According to r²SCAN, orthorhombic Ag₆Au₅Bi intermetallic (Cmmm) has a ρ × λ (worst axis) of 17.8 ×10⁻¹⁶ Ω m². At the r2SCAN+rVV10 level, Cs2PtP2 (Cmcm) shows a mean Cs Bader volume of 37.3 Å^3, a mean Pt Bader volume of 23.7 Å^3 and a mean P Bader volume of 28.8 Å^3. According to r2SCAN+U, triclinic Pb₂CrF₆ (lead chromium fluoride) (P1̄) has a Cr spin moment magnitude (with SOC) of 3.08 μB. At the r²SCAN level, tetragonal Hf₃RhZn₂ intermetallic (P4/mmm) shows a Bader partial charge averaged over Hf sites of 1.28 e, a Bader partial charge averaged over Rh sites of -1.75 e and a Bader partial charge averaged over Zn sites of -1.05 e. According to HSE, C9H6BrNO (P21/c) has a theoretical band-gap energy of 3.95 eV. At the r2SCAN+rVV10 level, orthorhombic C₇H₆CuN₄ (Cmcm) shows a single-crystal elastic constant C44 of 6.3 GPa, a single-crystal elastic constant C55 of 25.1 GPa and a single-crystal elastic constant C66 of 3.6 GPa. According to r2SCAN+U, cubic Cu₃Mn₃O₈ (copper manganese oxide) (P4₃32) has a first-neighbor distance r(Mn–O) of 1.92 angstrom and a first-neighbor distance r(Cu–O) of 1.97 angstrom. At the r²SCAN level, tetragonal La₂Ni₃P₄ (lanthanum nickel phosphide) (P4̄m2) shows an EFG tensor eigenvalue V_zz for La of -1.87 ×10²¹ V/m², a quadrupole asymmetry parameter for lanthanum of 0.28, an unsigned quadrupole coupling constant (QCC) of La of 9.30 MHz and a highest NQR transition frequency for La of 1.98 MHz. At the r²SCAN level, monoclinic Cs₂KMn(CN)₆ (P2₁/c) shows a band gap pressure coefficient of -23.2 meV/GPa, a theoretical bandgap volume deformation potential α_V of 0.36 eV, a theoretical volume deformation potential of the minimum direct band gap of 0.32 eV, a d ln M/d ln V of -0.03 and a bulk modulus of elasticity of 15.7 GPa. At the r²SCAN level, monoclinic La₄N₂S₃ (C2/c) shows a Bader partial charge averaged over La sites of 1.88 e, a Bader partial charge averaged over N sites of -1.69 e and a Bader partial charge averaged over S sites of -1.37 e. At the r²SCAN level, trigonal HfNb₃Ga₂C₂ (hafnium niobium gallium carbide) (P3m1) shows a volume per atom of 14.8 A^3/atom. According to r2SCAN+rVV10, monoclinic LiTl₂TaS₄ (lithium thallium tantalum sulfide) (C2) has a volume per atom of 26.0 A^3/atom. At the r2SCAN+rVV10 level, monoclinic Cs₂UO₂Se₂ (C2/m) shows a first-neighbor distance r(U–O) of 1.82 angstrom, a first-neighbor distance r(U–Se) of 2.86 angstrom and a first-neighbor distance r(Cs–O) of 3.06 angstrom. According to r2SCAN+U, monoclinic CsMo₂O₃(PO₄)₂ (P2₁/c) has a conduction-band density-of-states effective mass of 13 m_e, an effective conduction band density of states (300 K) of 1.1e+21 cm^-3, an energy separation to the next conduction band of the same spin of 0.00 eV, a hole eff. mass of 16 m_e, a valence band DOS mass of 10 m_e and an effective density of states in the valence band at room temperature of 8.4e+20 cm^-3. At the r²SCAN level, tetragonal Sr₂Pd₄ZnSn₃ intermetallic (P4̄m2) shows a density of states at the Fermi level of 0.48 per eV per atom. At the r²SCAN level, tetragonal LaFeIn₅ intermetallic (P4/mmm) shows a single-crystal elastic constant C11 of 110 GPa, a single-crystal elastic constant C12 of 27.7 GPa, a single-crystal elastic constant C13 of 37.6 GPa, a single-crystal elastic constant C33 of 112 GPa, a single-crystal elastic constant C44 of 32.9 GPa and a single-crystal elastic constant C66 of 39.4 GPa. According to r²SCAN, hexagonal LaAuGe (lanthanum gold germanide) (P6₃mc) has an EFG tensor eigenvalue V_zz for La of -0.44 ×10²¹ V/m², a quadrupole asymmetry parameter for lanthanum of 0.00, an unsigned quadrupole coupling constant (QCC) of La of 2.17 MHz, a highest NQR transition frequency for La of 0.465 MHz, an EFG tensor eigenvalue V_zz for Ge of -4.88 ×10²¹ V/m² and a quadrupole asymmetry parameter for germanium of 0.00. At the r2SCAN+U+rVV10 level, monoclinic NaAgMnCl₆ (sodium silver manganese chloride) (C2) shows a first-neighbor distance r(Mn–Cl) of 2.27 angstrom, a first-neighbor distance r(Ag–Cl) of 2.43 angstrom and a first-neighbor distance r(Na–Cl) of 2.75 angstrom. According to r²SCAN, rhombohedral SrNiSi₂ (strontium nickel silicide) (R3̄m) has an Im ε_inter at ħω = 3 eV of 9.4 and an Im ε_inter at ħω = 5 eV of 9.1. According to r²SCAN, PdPtAuSn (I-4m2) has an Im ε_inter at ħω = 0.5 eV of 55, an Im ε_inter at ħω = 0.75 eV of 25, an Im ε_inter at ħω = 1 eV of 14, an Im ε_inter at ħω = 1.25 eV of 11, an Im ε_inter at ħω = 1.5 eV of 10 and an Im ε_inter at ħω = 2 eV of 13. At the r²SCAN level, CaCu2GaF8 (C2/m) shows a ratio of bulk to shear moduli (K/G) of 3.37, a longitudinal speed of sound of 4.91 km/s, a shear wave velocity of 2.26 km/s, an average sound velocity of 2.55 km/s, a Debye temp. of 325 K and a minimum lattice thermal conductivity of 0.96 W m⁻¹ K⁻¹. At the r2SCAN+rVV10 level, orthorhombic Ce₂OSBr₂ (Pmc2₁) shows an electron effective mass m* (in-plane) of 2.0 m_e, a conduction-band density-of-states effective mass of 2.8 m_e, an effective conduction band density of states (300 K) of 1.2e+20 cm^-3, an energy separation to the next conduction band of the same spin of 0.10 eV, a valence band DOS mass of 35 m_e and an effective density of states in the valence band at room temperature of 5.3e+21 cm^-3. According to r²SCAN, hexagonal Er₃Ni₁₃B₂ (erbium nickel boride) (P6/mmm) has a PDOS(E_F) of erbium 5d orbitals per eV per atom of Er of 0.25, a PDOS(E_F) of nickel 3d orbitals per eV per atom of Ni of 0.51 and a PDOS(E_F) of boron 2p orbitals per eV per atom of B of 0.17. At the r²SCAN level, tetragonal Mg₄Ir₂Au intermetallic (I4/mmm) shows a Bader partial charge averaged over Mg sites of 1.58 e, a Bader partial charge averaged over Ir sites of -2.32 e and a Bader partial charge averaged over Au sites of -1.68 e.